DFT-HSE06 predicts that the (100) surface of Hg2Zn3S5 in Imm2 (7.8 Å film) has a theoretical electronic band gap of 2.53 eV.

DFT-HSE06 predicts that Li2LaSbO4 in Imma, orthorhombic has a theoretical electronic band gap of 1.77 eV.

HSE12s+SOC predicts that the (101) surface of Zr4AuAs in P4/mcc, tetragonal (t_film = 6.3 Å) has a theoretical electronic band gap of 0.00 eV.

DFT-HSE06 predicts that the (10-11) surface of Ta6V7 in R-3m, rhombohedral (t_film = 8.5 Å) has a theoretical electronic band gap of 0.00 eV.

DFT-r2SCAN gives AgAuIn4 in I422 a theoretical electronic band gap of 0.00 eV.

DFT-r2SCAN predicts that the (110) surface of Ca2NH in Fd-3m (8.8 Å film) has a theoretical electronic band gap of 1.12 eV.

DFT-HSE06 gives the (10-10) surface of Y4Zn3Al in R-3m, rhombohedral (t_film = 7.2 Å) a theoretical electronic band gap of 0.00 eV.

mBEEF predicts that the (110) surface of GaSn2Bi in I-42d (9.1 Å film) has a theoretical electronic band gap of 0.00 eV.

BEEF-vdW predicts that RuNi4 in Immm has a theoretical electronic band gap of 0.00 eV.

DFT-HSE06 predicts that the (10-10) surface of Cs4RbCuSb2 in R-3m, rhombohedral (t_film = 9.1 Å) has a theoretical electronic band gap of 0.15 eV.

HSEsol predicts that the (111) surface of Cs2ThCl6 in Fm-3m, cubic (t_film = 6.2 Å) has a theoretical electronic band gap of 6.63 eV.

DFT-HSE06 predicts that the (100) surface of Hg2ZnSTe2 in I-4m2 (10.9 Å film) has a theoretical electronic band gap of 1.27 eV.

DFT-HSE06 predicts that the (100) surface of Pt8Ge in I4/mmm (4.1 Å film) has a theoretical electronic band gap of 0.00 eV.

DFT-HSE06 gives the (010) surface of ordered Hg0.2Zn0.8Te in Imm2, orthorhombic (t_film = 10.9 Å) a theoretical electronic band gap of 1.91 eV.

HSE12s gives Zr2CoSi2 in C2/m, monoclinic a theoretical electronic band gap of 0.00 eV.

r2SCAN+SOC predicts that the (100) surface of MgLu2Ge2 in P4/mbm, tetragonal (t_film = 14.1 Å) has a theoretical electronic band gap of 0.00 eV.